{"formula": "V3O5(OH)", "sg": "Cm", "xc": "HSE06 hybrid DFT", "volume [Å³/atom]": 9}
{"formula": "MgLi2S2", "sg": "P3m1, no. 156", "xc": "HSE06 hybrid DFT", "theoretical least direct gap [eV]": 4.21, "density [g/cm³]": 1.93, "energy above competing phases [meV/atom]": 58}
{"formula": "KFe(CO3)2", "sg": "R-3", "xc": "r2SCAN meta-GGA", "volume [Å³/atom]": 12}
{"formula": "VRu2Sb", "sg": "Fm-3m, no. 225", "xc": "r2SCAN meta-GGA", "net magnetic moment [μB/atom]": 0.0}
{"formula": "Ga2Pd2VTi", "sg": "P6_3/mmc, no. 194", "xc": "r2SCAN meta-GGA", "theoretical band gap [eV]": 0.0}
{"formula": "Rb2Li3GaO4", "sg": "Ibam", "xc": "r2SCAN meta-GGA", "density [g/cm³]": 4.00, "energy above competing phases [meV/atom]": -33, "cohesive energy [eV/atom]": 3.98}
{"formula": "FeCl2", "sg": "Pnnm", "xc": "r2SCAN+U+rVV10", "largest altermagnetic splitting [eV]": 0.38, "mean altermagnetic splitting [eV]": 0.062, "lead of the best altermagnetic order over the best other [meV per magnetic atom]": 7.8}
{"formula": "YLu2N2I3", "sg": "C2/m, no. 12", "xc": "DD-r2SCANH with spin-orbit coupling", "excess of the least direct gap over the band gap by DD-r2SCANH [eV]": 0.07}
{"formula": "Y2FeSi2", "sg": "C2/m", "xc": "r2SCAN meta-GGA", "formation energy [eV/atom]": -0.7}
{"formula": "Cs3SbBr6", "sg": "R-3, no. 148", "xc": "a fit to the RPA's screening (on r2SCAN's bands)", "inverse range of the screening [Å⁻¹]": 1.11}
{"formula": "Cs3SbS3", "sg": "P213", "xc": "HSEsol", "theoretical band gap [eV]": 3.5}
{"formula": "Cd2BaSb2", "sg": "P-3m1, no. 164", "xc": "the RPA on formation and cohesion (on PBEsol's orbitals)", "formation energy by the RPA [eV per atom]": -0.64, "cohesive energy by the RPA [eV per atom]": 2.44}
{"formula": "RaSrHf2O6", "sg": "P42/mcm", "xc": "HSE06 hybrid DFT", "theoretical least direct gap [eV]": 5.31}
{"formula": "Mn2OBr2", "sg": "Fddd", "xc": "r2SCAN meta-GGA", "largest atomic moment [μB]": 4.05, "magnetisation [T]": 0.00, "lead of parallel spins over the best other order [meV per magnetic atom]": -85.3}
{"formula": "Sn2ScCsS6", "sg": "P-31m, no. 162", "xc": "DFT (PBE)", "net magnetic moment [μB/atom]": 0.0}
{"formula": "wurtzite lithium fluoride", "sg": "P6_3mc, no. 186", "xc": "HSE06 hybrid DFT", "theoretical band gap [eV]": 10.0, "experiment": "LiF (Fm-3m): band gap = 13.7 eV (single crystal, direct)"}
{"formula": "IrMgSr2O6", "sg": "I4/m, no. 87", "xc": "r2SCAN meta-GGA", "density [g/cm³]": 6.60, "cohesive energy [eV/atom]": 5.27}
{"formula": "TaAu2RbSe4", "sg": "P2, no. 3", "xc": "HSE06 hybrid DFT", "theoretical band gap [eV]": 1.7}
{"formula": "CaNb2N4", "sg": "P2/c", "xc": "HSE06 hybrid DFT", "theoretical least direct gap [eV]": 2.58}
{"formula": "CoMnAsO6", "sg": "P42nm", "xc": "DFT (PBE)", "largest atomic moment [μB]": 2.26, "magnetisation [T]": 0.00, "lead of parallel spins over the best other order [meV per magnetic atom]": -11}
{"formula": "lithium orthotantalate", "sg": "I-43m, no. 217", "xc": "HSE06 hybrid DFT", "net magnetic moment [μB/atom]": 0.0}
{"formula": "AgBa2BSe4", "sg": "I-42m, no. 121", "xc": "DFT (PBE)", "formation energy [eV/atom]": -1.0}
{"formula": "Al3AuZr2", "sg": "R-3m, no. 166", "xc": "r2SCAN meta-GGA", "theoretical band gap [eV]": 0.0}
{"formula": "CsRbCr2Cl6", "sg": "P4/mmm", "xc": "r2SCAN+rVV10", "net magnetic moment [μB/atom]": 0.8}